Calculations on orthorhombic Cs2Te3 (Cmc21) (under uniaxial strain of +2% in the [100] direction, other dimensions fixed) with MACE-MPA-0 (machine-learned potential) yield an E(ε) − E(0) of 0.964 meV/atom and an axial stress under uniaxial loading (tensile positive) of 0.318 GPa. Calculations on orthorhombic CoGa2O6 (Pnnm) (moments aligned ferromagnetically) with HSEsol yield a magnetic moment of 0.33 μ_B/atom.